Calculated properties

Within BEEF-vdW, a neutral Rh interstitial in hexagonal close-packed metallic rhodium (36-atom cell, μi = μi(pure element)) (remark: doubtful: it includes the strain energy of another functional's geometry) is found to have a formation energy of 9.01 eV.

A neutral Se vacancy (site 2 of 4) in TiPt3Se8 (P-3m1) (36-atom cell, from the pure elements) was studied in HSE06+D3(BJ) (remark: doubtful: it includes the strain energy of another functional's geometry), where its formation energy equals 2.42 eV.

Within DFT (PBEsol), a neutral Cr-site vacancy (site 1 of 2) in Cr5MnSi2 (#115) (32-atom cell, μi = μi(pure element)) is found to have a formation energy of 2.26 eV.

Within HSE06 hybrid DFT, a neutral In vacancy (4-fold site) in Ni3In7 (Im-3m) (40-atom cell, Ni-rich) (remark: doubtful: it includes the strain energy of another functional's geometry) is found to have a formation energy of 1.86 eV.

A neutral Ca antisite on the Sr site in ordered Sr0.5Ca0.5IrSi (#99) (24-atom cell, μi = μi(pure element)) was studied in DFT-LDA (remark: doubtful: it includes the strain energy of another functional's geometry), where its formation energy equals 0.11 eV.

Within DFT-LDA, a neutral C-on-S antisite in V4ZnC2S (P-6m2) (32-atom cell, from the pure elements) (remark: doubtful: it includes the strain energy of another functional's geometry) is found to have a formation energy of 2.20 eV.

A neutral Ge-site vacancy (site 4 of 7) in Sn5Si2Ge7 (#160) (42-atom cell, μi = μi(pure element)) was studied in HSE06 hybrid DFT (remark: doubtful: it includes the strain energy of another functional's geometry), where its formation energy equals 1.58 eV.

A neutral Pd-site vacancy (next to 4 Pd and 8 Zn) in TiPd3Zn2 (#123) (24-atom cell, μi = μi(pure element)) was studied in DFT (PBEsol), where its formation energy equals 1.61 eV.

Within r2SCAN meta-GGA, a neutral S-site vacancy in Sc3S2 (#166) (supercell size: 35 atoms, chemical potential limit: Sc-rich) is found to have a formation energy of 0.25 eV.

A neutral Ti-site vacancy (site 2 of 3) in Ti5Ru4Pd (#123) (40-atom cell, μi = μi(pure element)) was studied in r2SCAN meta-GGA, where its formation energy equals 3.36 eV.

A neutral In antisite on the Al site (site 2 of 2) in ordered In0.4Al0.6P (#119) (30-atom cell, μi = μi(pure element)) was studied in rev-vdW-DF2, where its formation energy equals 0.94 eV.

Within DFT (PBEsol), a neutral O vacancy in YAgPd6O8 (Pm-3) (32-atom cell, from the pure elements) is found to have a formation energy of 2.66 eV.

Within DFT (PBEsol), a neutral Na-site vacancy (site 2 of 3) in Na3WO3F3 (#146) (30-atom cell, μi = μi(pure element)) is found to have a formation energy of 5.42 eV.

Within DFT-LDA, a neutral Y antisite on the In site (site 1 of 3) in YSc2In3N6 (#25) (24-atom cell, μi = μi(pure element)) (remark: doubtful: it includes the strain energy of another functional's geometry) is found to have a formation energy of -4.25 eV.

A neutral Sb-site vacancy in CaSb (#194) (supercell size: 32 atoms, chemical potential limit: Sb-rich) was studied in DFT (PBEsol) (remark: doubtful), where its formation energy equals 0.79 eV.

A neutral Co antisite on the La site in La2CoNiN (#123) (30-atom cell, μi = μi(pure element)) was studied in r2SCAN meta-GGA (remark: doubtful: the cell's symmetry or starting geometry may have kept it from a lower structure), where its formation energy equals 3.78 eV.